optB86b-vdW gives a 5-layer stack of WS2 in AbA BcB CbC BaB AcA stacking (sites lettered from the bottom, anions in capitals) (remark: not checked against measurements) a separation of the closest atomic planes of layers 1 and 2 (numbered bottom to top) of 3.067 Å, a separation of the closest atomic planes of layers 2 and 3 (numbered bottom to top) of 3.074 Å, a separation of the closest atomic planes of layers 3 and 4 (numbered bottom to top) of 3.066 Å and a separation of the closest atomic planes of layers 4 and 5 (numbered bottom to top) of 3.067 Å. r²SCAN+rVV10 predicts that a stack of α-In2Se3 (fourfold side down), α-In2Se3 (fourfold side down) and α-In2Se3 (fourfold side up) (bottom to top) in AbBcA BcCaB CbAaC stacking (sites lettered from the bottom, anions in capitals) (remark: not checked against measurements; rough, as the gap is nearly or fully closed) has a separation of the closest atomic planes of layers 1 and 2 (numbered bottom to top) of 3.060 Å and a separation of the closest atomic planes of layers 2 and 3 (numbered bottom to top) of 3.065 Å. rev-vdW-DF2 predicts that a 5-layer stack of BN in Ab Bc Ab Bc Ca stacking (sites lettered from the bottom, anions in capitals) (remark: not checked against measurements) has a separation of the closest atomic planes of layers 1 and 2 (numbered bottom to top) of 3.272 Å, a separation of the closest atomic planes of layers 2 and 3 (numbered bottom to top) of 3.258 Å, a separation of the closest atomic planes of layers 3 and 4 (numbered bottom to top) of 3.259 Å and a separation of the closest atomic planes of layers 4 and 5 (numbered bottom to top) of 3.272 Å. r²SCAN+rVV10 predicts that a 5-layer stack of MoS2 in AbA CaC AcA CaC AcA stacking (sites lettered from the bottom, anions in capitals) has a separation of the closest atomic planes of layers 1 and 2 (numbered bottom to top) of 3.097 Å, a separation of the closest atomic planes of layers 2 and 3 (numbered bottom to top) of 3.108 Å, a separation of the closest atomic planes of layers 3 and 4 (numbered bottom to top) of 3.107 Å and a separation of the closest atomic planes of layers 4 and 5 (numbered bottom to top) of 3.115 Å. optB86b-vdW predicts that AbA/BaB/AbA/BaB-stacked 4-layer MoSe₂ (sites lettered from the bottom, anions in capitals) (remark: not checked against measurements) has a separation of the closest atomic planes of layers 1 and 2 (numbered bottom to top) of 3.174 Å, a separation of the closest atomic planes of layers 2 and 3 (numbered bottom to top) of 3.176 Å and a separation of the closest atomic planes of layers 3 and 4 (numbered bottom to top) of 3.174 Å. optB86b-vdW gives a 5-layer stack of WSe2 in AbA BaB CbC BaB AbA stacking (sites lettered from the bottom, anions in capitals) (remark: not checked against measurements) a separation of the closest atomic planes of layers 1 and 2 (numbered bottom to top) of 3.187 Å, a separation of the closest atomic planes of layers 2 and 3 (numbered bottom to top) of 3.199 Å, a separation of the closest atomic planes of layers 3 and 4 (numbered bottom to top) of 3.199 Å and a separation of the closest atomic planes of layers 4 and 5 (numbered bottom to top) of 3.187 Å. DFT (LDA) predicts that a stack of MoS2, MoS2 and WS2 (bottom to top) in AbA BaB AcA stacking (sites lettered from the bottom, anions in capitals, strained to a common lattice) (remark: not checked against measurements) has a separation of the closest atomic planes of layers 1 and 2 (numbered bottom to top) of 2.923 Å and a separation of the closest atomic planes of layers 2 and 3 (numbered bottom to top) of 2.924 Å. rev-vdW-DF2 predicts that a 4-layer stack of InSe in AbbA BaaB AccA CaaC stacking (sites lettered from the bottom, anions in capitals) (remark: not checked against measurements) has a separation of the closest atomic planes of layers 1 and 2 (numbered bottom to top) of 3.078 Å, a separation of the closest atomic planes of layers 2 and 3 (numbered bottom to top) of 3.004 Å and a separation of the closest atomic planes of layers 3 and 4 (numbered bottom to top) of 3.078 Å.